Task: estimate the r²SCAN result for BaSr2Ca [P4/mmm].
Answer: formation enthalpy 0.0 eV atom⁻¹

Q: What does r²SCAN give for La12Sn4C3 [Im-3m]?
A: The formation enthalpy is -0.6 eV atom⁻¹.

Q: What does r²SCAN give for Ta3N4 [Pm-3m, No. 221]?
A: The formation enthalpy is -1.1 eV atom⁻¹.

Q: What does r²SCAN give for TeO3 [Pnma]?
A: The formation enthalpy is -0.9 eV atom⁻¹.
In experiments on TeO3 (R-3c), the formation enthalpy is -352 kJ/mol, or -0.911 eV/atom.

Task: estimate the r²SCAN+rVV10 result for Ba3H4I2 [P3m1].
Answer: formation enthalpy -1.2 eV atom⁻¹

Task: estimate the r²SCAN result for AuBiTe [Pca2_1, No. 29].
Answer: formation enthalpy -0.1 eV atom⁻¹

Task: estimate the r²SCAN result for Al2Mg3N4 [P-3m1, No. 164].
Answer: formation enthalpy -1.1 eV atom⁻¹

Q: What does r²SCAN give for TlAg2Ra [C2/m, No. 12]?
A: The formation enthalpy is -0.2 eV atom⁻¹.

Task: estimate the r²SCAN result for Sr2NO6H3 [P-62m, No. 189].
Answer: formation enthalpy -1.7 eV atom⁻¹

Task: estimate the r²SCAN result for Cd7K2 [P-3m1, No. 164].
Answer: formation enthalpy -0.1 eV atom⁻¹

Task: estimate the r²SCAN result for Cu4SrBaO4 [I-4m2, No. 119].
Answer: formation enthalpy -1.5 eV atom⁻¹

Task: estimate the r²SCAN result for NaLiCdO2 [P3m1].
Answer: formation enthalpy -1.5 eV atom⁻¹

Task: estimate the r²SCAN result for Na3Sm2B3O9 [Amm2, No. 38].
Answer: formation enthalpy -2.9 eV atom⁻¹

Q: What does r²SCAN+rVV10 give for K2CoIO6 [I4/mmm]?
A: The formation enthalpy is -1.1 eV atom⁻¹.

Task: estimate the r²SCAN result for La3CuCl3 [Pm-3m].
Answer: formation enthalpy -1.7 eV atom⁻¹

Q: What does r²SCAN give for LiCu4In [F-43m]?
A: The formation enthalpy is -0.1 eV atom⁻¹.